DFT results

crystal & case & method & remark & result \\
\hline
gaseous phosphorus trifluoride (PF3) & P atom (bonded to 3 F), isolated molecule & all-electron r2SCAN ΔSCF on r2SCAN+rVV10 geometries & - & ΔBE(P 2p3/2) vs. gas-phase PH$_3$ (reference P bonded to 3 H) 4.44 eV \\
α-cristobalite SiO2(101) with 2.4 OSiMe3 and 2.4 OH per nm² & P atom (in a molecule with no bond to the surface; bonded to 3 O and C) of intact adsorbed BuPO3H2, coverage 0.61 per nm² & r2SCAN ΔSCF on r2SCAN+rVV10 geometries & not checked against measurements; one of several forms of this termination & core-level P 2p3/2 binding-energy shift (relative to P bonded to 3 O and C in gaseous BuPO3H2) -1.01 eV; initial-state part of the P 2p3/2 shift (relative to P bonded to 3 O and C in gaseous BuPO3H2) -0.05 eV; final-state (screening) part of the P 2p3/2 shift (relative to P bonded to 3 O and C in gaseous BuPO3H2) -0.96 eV \\
CoSi$_2$(111) (bare, Si-Co-Si termination) & P atom (bonded to 3 Cl, and to Co of the surface) of intact adsorbed PCl3, coverage 0.91 per nm² & PBEsol ΔSCF on r2SCAN+rVV10 geometries & not checked against measurements; at best metastable, as a reacted form is lower & XPS chemical shift of P 2p3/2 vs. P bonded to 3 Cl in PCl$_3$(g) (adsorbate-free surface work function added) -2.37 eV \\
Ru(0001) slab with an ordered (2×2) overlayer of O adatoms in threefold hcp positions (¼ monolayer) & P atom (bonded to 3 O and C) of intact adsorbed BuPO3H2, coverage 0.57 per nm² & PBEsol ΔSCF on r2SCAN+rVV10 geometries & not checked against measurements & core-level P 2p3/2 binding-energy shift (relative to P bonded to 3 O and C in gaseous BuPO3H2, after adding the adsorbate-free surface's work function) -0.60 eV \\
bare (110)-oriented tantalum surface & P atom (bonded to 4 Ta of the surface) of reacted PH3 (split into P (on Ta) and 3 × H (on Ta)), coverage 0.81 per nm² & PBEsol ΔSCF on r2SCAN+rVV10 geometries & not checked against measurements; other products may be lower & XPS chemical shift of P 2p3/2 vs. P bonded to 3 H in PH$_3$(g) (adsorbate-free surface work function added) -4.33 eV \\